Calculated properties

crystal, space group, system, theory, remark, conduction band minimum below the vacuum level [eV]
monoclinic Ba₂B₂O₅, No. 14, "(001) surface, terminated by a half-occupied layer of O over BO, B, BaO₂, Ba, O, O, Ba, BaO₂, B, BO, 2 O and BO, from the bulk band edges", DFT-HSE06, -, 0.3
tetragonal BiF₅, No. 87, "(100) surface, terminated by F over F, from the bulk band edges", r2SCAN+rVV10, -, 8.3
tetragonal GaAlTeO₆, No. 102, "(100) surface, terminated by 3 O over GaAlTe, from the bulk band edges", DFT-HSE06, -, 5.9
Ag2ZnZr2F14, C2/m, "(100) surface, ending in AgF3 over Zr, from the bulk band edges", DFT-HSE06, -, 6.4
orthorhombic SrCu₄S₃, No. 63, "(010) surface, terminated by Sr over 2 S, from the bulk band edges", DFT-HSE06, -, 2.8
monoclinic Ba₂Bi₂O₅, No. 14, "(100) surface, terminated by a half-occupied layer of O over Bi, from the bulk band edges", DFT-HSE06, -, 2.4
orthorhombic Ba₂SrO₃, No. 71, "(001) surface, terminated by Ba over O, from the bulk band edges", DFT-r2SCAN, -, 0.4
monoclinic Dy₂O₃, -, "(010) surface, terminated by Dy₂O₃ over Dy₂O₃, from the bulk band edges", DFT-r2SCAN, 4f levels left out, 0.4
tetragonal In₂AsP, No. 122, "(001) surface, terminated by a half-occupied layer of In over AsP, from the bulk band edges", DFT-HSE06, -, 4.1
half-Heusler TiIrSb, -, "(100) surface, terminated by a half-occupied layer of Ir over TiSb, from the bulk band edges", DFT-HSE06, -, 3.0
Ba2GeSb4S10, P42/mbc, "(001) surface, ending in 2 S over Ba2Ge, from the bulk band edges", r2SCAN+rVV10, -, 4.3
triclinic Ge₇Si₂₅, No. 1, "(001) surface, terminated by Ge₂Si₂ over 4 Si, from the bulk band edges", DFT-HSE06, -, 4.0